DFT results

With r²SCAN, we obtain for Ga4Zn3PtBa2 [No. 115] a density of states within about 0.4 eV of the Fermi level of 0.459 states/eV per atom.
With PET-OMat-S (machine-learned potential), we obtain for Zr2Rh2In [P4/mbm] a shear modulus (Hill average) of 46.41 GPa, a Young's modulus (Hill average) of 125.4 GPa, an elastic constant C11 of 194.6 GPa, an elastic constant C12 of 110.5 GPa, an elastic constant C13 of 115.5 GPa and an elastic constant C33 of 188.2 GPa.
With DFT-LDA, we obtain for the (100) surface of V5Cr [Cmmm] (4.1 Å film) a density of states within about 0.2 eV of the Fermi level of 1.573 states/eV per atom.
With DFT-LDA, we obtain for RbPt2Se3 [R-3m] a computed band gap of 1.0 eV.
With GGA-PBEsol, we obtain for Hf5MoFe4 [P4/mmm] a bulk modulus of 184 GPa.
Calculations on substitutional lithium on the zinc site (Li_{Zn}) in Zn4TiZr [No. 216] (1 in 16) with PBEsol+DMFT yield a largest lasting moment of a d shell in the paramagnet of 1.234 μB and a largest instantaneous moment of a d shell of 2.012 μB.
With rSCAN, we obtain for TiSi2-type Al2Ru a computed smallest direct gap of 1.329 eV.
Calculations on Nb2Ta3V2C7 [No. 160] with HSE yield a formation energy of -0.6 eV per atom.
Calculations on a (110)-cut slab of ScLa2 (about 10 Å thick, with Y for the outermost La) with GGA-PBEsol yield a work function of 2.9 eV.
Calculations on the (110) surface plane of AuNi2Pt3 [No. 123] (3.9 Å film) with MACE-MPA-0 (machine-learned potential) yield a surface energy of 1.7 J/m².
Calculations on the (110) surface plane of MoTaO4 [No. 109] (9.7 Å film) with HSE yield an ionization energy of 5.5 eV.
With PBEsol+DMFT, we obtain for the (100) surface plane of MoVN [No. 129] (4.3 Å film) a largest lasting moment of a d shell in the paramagnet of 0.438 μB, a largest instantaneous moment of a d shell of 1.856 μB and a mass enhancement of the quasiparticles of 1.332.
With GGA-PBEsol, we obtain for substitutional gold on the platinum site (Au_{Pt}) (site 1 of 4) in AgPt2 [No. 143] (1 in 24) a substitution energy of 0.0 eV.
With r²SCAN, we obtain for the (11-20) surface plane of ScYAsTe [No. 160] (8.0 Å film) a work function of 3.4 eV.
Calculations on substitutional cobalt on the nickel site (Co_{Ni}) (next to 2 In, 6 Ni and 3 Sb) in SnIn2Ni6Sb [No. 187] (1 in 24) with HSE yield a density of states within about 0.4 eV of the Fermi level of 0.410 states/eV per atom.
Calculations on an isolated sheet of SrS2O6 [No. 146] (2 layers) with r²SCAN yield an ionization energy of 8.3 eV.
Calculations on the (11-20) surface plane of La3GeS2 [No. 164] (10.6 Å film) with r²SCAN yield a mean distance to the nearest neighbour of 2.910 Å, a distance between the film's outermost nuclei of 8.869 Å and a shortest distance between two atoms of 2.823 Å.
Calculations on the (010) surface plane of NiV5 [No. 65] (6.0 Å film) with r²SCAN yield a density of states within about 0.2 eV of the Fermi level of 1.902 states/eV per atom.
With PET-OMAD-S (machine-learned potential), we obtain for Y4AuCu2Zn [R-3m] a volume of 21 Å³ per atom.
With GGA-PBEsol, we obtain for UCoO4 [Imma] a computed gap between filled and empty levels of 0.000 eV.
Calculations on substitutional vanadium on the chromium site (site 1 of 3) in Cr5TlSe8 [No. 2] (1 in 10) with r²SCAN yield a lattice constant a of 3.666 Å, a lattice constant b of 9.122 Å, a lattice constant c of 9.709 Å, a mean distance from the doped site to its 6 nearest neighbours of 2.543 Å and a change in volume per atom of 0.926 %.
With PBEsol+D3, we obtain for CsClF2 [C2/m] a computed band gap of 3.6 eV.
Calculations on the (110) surface plane of AuPd3Fe2 [No. 123] (7.7 Å film) with GGA-PBEsol yield a work function of 4.9 eV.
Calculations on substitutional sulfur on the tellurium site (S_{Te}) in HgCu2SiSe2Te2 [No. 5] (1 in 8) with MACE-MPA-0 (machine-learned potential) yield a substitution energy of -0.3 eV.
Calculations on GaNi6Ta [No. 187] with r²SCAN yield a density of states within about 0.4 eV of the Fermi level of 0.591 states/eV per atom.
Calculations on Zn substituting for Cd in Cu2CdGeS2Te2 [C2] (1 in 4) with r²SCAN yield a computed widest gap near the Fermi level of 0.381 eV and a computed gap between filled and empty levels of 0.381 eV.
Calculations on the (001) surface of AgS2 [Pa-3] (9.2 Å film) with HISS+SOC yield a work function of 5.7 eV.
With r²SCAN, we obtain for a (100)-cut slab of Al3YO6 (about 10 Å thick (on the ordered crystal's own axes), with In for the outermost Al) (remark: doubtful: the cells may differ in a second way, such as a distortion that only some of them made, so their differences needn't come from the stated change) a computed band gap of 2.1 eV.
With GGA-PBEsol, we obtain for the (110) surface of Ti2Pt2GaSb [I-42d] (10.7 Å film) a work function of 4.3 eV.
Calculations on ZnSnSbBi [No. 160] with EV93 yield a computed band gap of 0.0 eV.
With r²SCAN, we obtain for neutral gallium on the platinum site (Ga_{Pt}) in Ga4PtIr3 [No. 123] (32-atom cell) a mean outward shift of the defect site's first shell of neighbours of 0.054 Å and a largest shift of a host atom of 0.200 Å.
Calculations on Y4N2STeSe [Cm] with PET-OMat-S+D3(BJ) (machine-learned potential) yield a shear modulus (Hill average) of 33.72 GPa, a Young's modulus (Hill average) of 85.71 GPa, a highest zone-centre vibration of the computed cell of 644.6 cm⁻¹, a Poisson's ratio (Hill average) of 0.271, a longitudinal speed of sound in a polycrystal of 4.577 km/s and a transverse speed of sound in a polycrystal of 2.565 km/s.